DFT results

Q: What does LAK on r²SCAN geometries give for an O atom (bonded to 1 In, 1 Ga and 1 Zn; 2.53 Å from the defect) at an O vacancy holding one H (charge -1; as H on metal; the missing O was bonded to 1 In and 2 Ga; nearest metals Ga at 1.7 Å, Ga at 1.8 Å, In at 2.4 Å, Zn at 2.8 Å and Zn at 3.2 Å) in amorphous InGaZnO4 (remark: such values missed their lab check; a learned potential made the glass; metals trap two of the electrons, and in HSE06 such forms are almost never as stable as charge +1)?
A: The ¹⁷O C_Q is 4.72 MHz.

Task: estimate the r2SCAN result for an O atom (bonded to 1 In and 3 Zn; 2.98 Å from the defect) at an O vacancy holding two H (charge 0; as two H on metals; the missing O was bonded to 2 In and 2 Zn; nearest metals In at 2.1 Å, Zn at 2.2 Å, Zn at 2.4 Å, In at 2.8 Å and Zn at 3.0 Å) in amorphous ternary oxide containing indium and zinc in a mole ratio of 1 to 2 (remark: such values missed their lab check; a learned potential made the glass; includes a lasting rearrangement of the glass).
Answer: ¹⁷O C_Q -2.31 MHz and EFG tensor asymmetry 0.44

Task: estimate the HSE06 on r²SCAN geometries result for an O atom (bonded to 2 Ga; to 3 Ga without the defect; 3.70 Å from the defect) at interstitial H (charge -1; as a hydroxyl; nearest metals Ga at 2.4 Å, Ga at 2.5 Å, Ga at 2.5 Å, Ga at 2.6 Å and Zn at 2.6 Å) in amorphous Ga-Zn oxide (Ga:Zn = 5:1) (remark: such values missed their lab check; a learned potential made the glass; metals trap two of the electrons; includes a lasting rearrangement of the glass).
Answer: ¹⁷O C_Q -6.70 MHz

Task: estimate the HSE06 on r²SCAN geometries result for an O atom (bonded to 1 Ga and 3 Zn; 3.12 Å from the defect) at an O vacancy with one H 2.8 Å away (charge -1; as H on metal; the missing O was bonded to 1 In, 1 Ga and 2 Zn; the metals nearest to the vacant site are Ga at 1.5 Å, In at 1.8 Å, Zn at 2.7 Å, Zn at 2.9 Å and Zn at 3.0 Å) in amorphous In-Ga-Zn oxide (In:Ga:Zn = 3:1:2) (remark: such values missed their lab check; a learned potential made the glass; it may ionize in a larger cell; metals trap two of the electrons, and in HSE06 such forms are almost never as stable as charge +1).
Answer: ¹⁷O C_Q -3.19 MHz

Task: estimate the LAK on r²SCAN geometries result for an O atom (bonded to 1 Ga and 2 Zn; 3.60 Å from the defect) at interstitial H (charge +1; as a hydroxyl; nearest metals Zn at 2.4 Å, Zn at 2.5 Å, Ga at 2.6 Å, Zn at 2.7 Å and Ga at 3.4 Å) in amorphous Ga-Zn oxide (Ga:Zn = 1:2) (remark: such values missed their lab check; a learned potential made the glass; includes a lasting rearrangement of the glass).
Answer: ¹⁷O C_Q 3.51 MHz

Task: estimate the LAK on r²SCAN geometries result for an O atom (bonded to 2 In and 2 Zn at 1.88 to 2.22 Å) in amorphous In-Ga-Zn-O (In:Ga:Zn = 3:1:1) (defect-free, quenched sample 7) (remark: such values missed their lab check; a learned potential made the glass; the sign means little, as η is near 1).
Answer: ¹⁷O C_Q 2.75 MHz

Task: estimate the HSE06 on r²SCAN geometries result for an O atom (bonded to 4 Ga; 3.78 Å from the defect) at interstitial H (charge -1; as a hydroxyl; nearest metals Ga at 2.6 Å, Ga at 2.6 Å, Ga at 2.8 Å, Ga at 3.4 Å and Zn at 3.4 Å) in amorphous In-Ga-Zn oxide (In:Ga:Zn = 2:3:1) (remark: such values missed their lab check; a learned potential made the glass; it may ionize in a larger cell; metals trap two of the electrons, and in HSE06 such forms are almost never as stable as charge +1; the sign means little, as η is near 1).
Answer: ¹⁷O C_Q -2.60 MHz

Q: What does LAK on r²SCAN geometries give for an O atom (bonded to 4 In at 2.11 to 2.18 Å) (the higher in coupling of 2 such) in amorphous ternary oxide containing indium and gallium in a mole ratio of 2 to 1 (defect-free, quenched sample 5) (remark: such values missed their lab check; a learned potential made the glass)?
A: The ¹⁷O C_Q is 2.53 MHz.

Task: estimate the LAK on r²SCAN geometries result for an O atom (bonded to 1 In and 2 Ga; 3.98 Å from the defect) at an O vacancy holding two H (charge 0; as two H on metals; the missing O was bonded to 2 In and 1 Ga; nearest metals Ga at 1.9 Å, Ga at 2.7 Å, In at 2.9 Å, Ga at 3.2 Å and In at 3.3 Å) in amorphous ternary oxide containing indium and gallium in a mole ratio of 1 to 2 (remark: such values missed their lab check; a learned potential made the glass).
Answer: ¹⁷O C_Q 5.57 MHz

Q: What does LAK on r²SCAN geometries give for an O atom (bonded to 3 Ga; 2.84 Å from the defect) at interstitial H (charge -1; as H on metal; nearest metals Ga at 1.6 Å, Ga at 1.8 Å, Ga at 3.3 Å, Ga at 3.3 Å and Ga at 3.4 Å) in Ga2O3 with an amorphous structure (remark: such values missed their lab check; a learned potential made the glass; usually not the lowest form at this charge)?
A: The ¹⁷O C_Q is 4.83 MHz.

Task: estimate the LAK on r²SCAN geometries result for an O atom (bonded to 2 Ga and 1 Zn at 1.83 to 2.07 Å) in amorphous Ga-Zn oxide (Ga:Zn = 1:1) (defect-free, quenched sample 6) (remark: such values missed their lab check; a learned potential made the glass).
Answer: ¹⁷O C_Q 4.70 MHz

Q: What does r2SCAN give for an O atom (bonded to 3 Ga; 2.76 Å from the defect) at an O vacancy with two H 4.2 and 7.2 Å away (charge +2; as one H on metal and a hydroxyl; the missing O was bonded to 3 Ga; the metals nearest to the vacant site are Ga at 1.9 Å, Ga at 2.2 Å, Ga at 2.3 Å, Ga at 3.0 Å and Ga at 3.0 Å) in amorphous ternary oxide containing indium and gallium in a mole ratio of 1 to 5 (remark: such values missed their lab check; a learned potential made the glass)?
A: The ¹⁷O C_Q is 5.78 MHz and the EFG tensor asymmetry is 0.40.

Q: What does LAK on r²SCAN geometries give for an O atom (bonded to 2 In and 1 Ga; 2.60 Å from the defect) at interstitial H (charge -1; as a hydroxyl; nearest metals Ga at 2.3 Å, Ga at 2.6 Å, In at 2.6 Å, Ga at 2.7 Å and In at 2.7 Å) in amorphous ternary oxide containing indium and gallium in a mole ratio of 1 to 1 (remark: such values missed their lab check; a learned potential made the glass; metals trap two of the electrons, and in HSE06 such forms are almost never as stable as charge +1; includes a lasting rearrangement of the glass)?
A: The ¹⁷O C_Q is 3.43 MHz.

Q: What does r2SCAN give for an O atom (bonded to 2 Ga and 2 Zn; 3.73 Å from the defect) at interstitial H (charge -1; as H on metal; nearest metals Ga at 1.6 Å, Ga at 3.3 Å, Ga at 3.4 Å, Ga at 3.5 Å and Ga at 3.5 Å) in amorphous ternary oxide containing gallium and zinc in a mole ratio of 2 to 1 (remark: such values missed their lab check; a learned potential made the glass; usually not the lowest form at this charge; the sign means little, as η is near 1)?
A: The ¹⁷O C_Q is -3.89 MHz and the EFG tensor asymmetry is 0.90.

Q: What does r2SCAN give for an O atom (bonded to 3 Ga and 1 Zn; to 3 Ga without the defect; 3.18 Å from the defect) at an O vacancy holding one H (charge +1; as H on metal; the missing O was bonded to 1 In, 1 Ga and 1 Zn; nearest metals Ga at 1.9 Å, In at 2.1 Å, Zn at 2.2 Å, Ga at 3.5 Å and Zn at 3.6 Å) in amorphous In-Ga-Zn oxide (In:Ga:Zn = 1:4:1) (remark: such values missed their lab check; a learned potential made the glass; the sign means little, as η is near 1)?
A: The ¹⁷O C_Q is -2.03 MHz and the EFG tensor asymmetry is 0.98.

Q: What does r2SCAN give for an O atom (bonded to 2 In, 1 Ga and 1 Zn; 2.66 Å from the defect) at an O vacancy holding two H (charge 0; as two H on metals; the missing O was bonded to 2 In and 2 Zn; nearest metals In at 2.2 Å, In at 2.2 Å, Zn at 2.4 Å, Zn at 3.1 Å and Zn at 3.1 Å) in amorphous In-Ga-Zn-O (In:Ga:Zn = 2:1:3) (remark: such values missed their lab check; a learned potential made the glass)?
A: The ¹⁷O C_Q is -2.63 MHz and the EFG tensor asymmetry is 0.29.

Task: estimate the HSE06 on r²SCAN geometries result for an O atom (bonded to 2 In and 2 Ga; 3.98 Å from the defect) at two interstitial H from a split H2 (charge 0; as one H on metal and a hydroxyl; the metals nearest to either H are In at 1.8 Å, In at 2.6 Å, In at 2.6 Å, In at 2.6 Å and In at 2.7 Å) in amorphous In-Ga-Zn-O (In:Ga:Zn = 4:1:1) (remark: such values missed their lab check; a learned potential made the glass).
Answer: ¹⁷O C_Q 3.05 MHz

Task: estimate the LAK on r²SCAN geometries result for an O atom (bonded to 3 In and 1 Ga; 2.90 Å from the defect) at an O vacancy (charge +2; the missing O was bonded to 3 In and 1 Ga; nearest metals In at 1.9 Å, In at 2.2 Å, Ga at 2.4 Å, In at 2.6 Å and In at 3.3 Å) in amorphous ternary oxide containing indium and gallium in a mole ratio of 3 to 1 (remark: such values missed their lab check; a learned potential made the glass; the sign means little, as η is near 1).
Answer: ¹⁷O C_Q 1.69 MHz

Q: What does HSE06 on r²SCAN geometries give for an O atom (bonded to 4 In; 3.54 Å from the defect) at an O vacancy holding one H (charge +1; as H on metal; the missing O was bonded to 4 In; nearest metals In at 2.0 Å, In at 2.3 Å, In at 2.4 Å, In at 2.8 Å and In at 4.0 Å) in amorphous In2O3 (remark: such values missed their lab check; a learned potential made the glass)?
A: The ¹⁷O C_Q is 2.33 MHz.

Q: What does LAK on r²SCAN geometries give for an O atom (of a hydroxyl; neighbours Zn at 1.97 Å (which has 4 O), Zn at 1.98 Å (4 O), Zn at 2.46 Å (5 O); H at 0.971 Å; 0.97 Å from the defect) at interstitial H (charge +1; as a hydroxyl; nearest metals Zn at 2.3 Å, Zn at 2.3 Å, Zn at 2.5 Å, Zn at 2.6 Å and Zn at 2.6 Å) in amorphous ternary oxide containing gallium and zinc in a mole ratio of 1 to 5 (remark: such values missed their lab check; a learned potential made the glass)?
A: The ¹⁷O C_Q is -6.24 MHz and the EFG tensor asymmetry is 0.72.

Q: What does r2SCAN give for an O atom (bonded to 2 In and 2 Zn; 2.56 Å from the defect) at interstitial H (charge -1; as a hydroxyl; nearest metals Zn at 2.5 Å, Zn at 2.6 Å, Zn at 2.7 Å, Zn at 2.7 Å and In at 2.9 Å) in amorphous ternary oxide containing indium and zinc in a mole ratio of 1 to 3 (remark: such values missed their lab check; a learned potential made the glass; it may ionize in a larger cell; metals trap two of the electrons, and in HSE06 such forms are almost never as stable as charge +1; includes a lasting rearrangement of the glass)?
A: The ¹⁷O C_Q is -2.97 MHz and the EFG tensor asymmetry is 0.54.

Q: What does r2SCAN give for an O atom (bonded to 1 In and 4 Zn; 3.97 Å from the defect) at interstitial H (charge +1; as a hydroxyl; nearest metals Zn at 2.2 Å, Zn at 2.4 Å, Zn at 2.5 Å, Zn at 2.6 Å and Zn at 3.0 Å) in amorphous ternary oxide containing indium and zinc in a mole ratio of 1 to 5 (remark: such values missed their lab check; a learned potential made the glass; includes a lasting rearrangement of the glass)?
A: The ¹⁷O C_Q is -2.24 MHz and the EFG tensor asymmetry is 0.67.

Q: What does r2SCAN give for an O atom (bonded to 3 In and 1 Zn; 2.75 Å from the defect) at an O vacancy (charge +2; the missing O was bonded to 2 In and 1 Ga; nearest metals In at 2.0 Å, In at 2.3 Å, Ga at 2.5 Å, In at 3.1 Å and In at 3.4 Å) in amorphous In-Ga-Zn oxide (In:Ga:Zn = 2:1:1) (remark: such values missed their lab check; a learned potential made the glass; includes a lasting rearrangement of the glass)?
A: The ¹⁷O C_Q is -1.69 MHz and the EFG tensor asymmetry is 0.78.

Q: What does HSE06 on r²SCAN geometries give for an O atom (bonded to 1 In and 2 Ga; 3.63 Å from the defect) at interstitial H (charge +1; as a hydroxyl; nearest metals Ga at 2.3 Å, Ga at 2.6 Å, In at 2.7 Å, Ga at 2.8 Å and In at 3.0 Å) in amorphous In-Ga-Zn-O (In:Ga:Zn = 1:2:1) (remark: such values missed their lab check; a learned potential made the glass)?
A: The ¹⁷O C_Q is 5.80 MHz.